Computed values

Task: estimate the MACE-MPA-0 (machine-learned potential) result for a neutral vacant Rb site in ordered Cs₀.₅Rb₀.₅GaS₂ [C2, No. 5] (vs. pure elements, 32 atoms/cell).
Answer: ΔEf 2.37 eV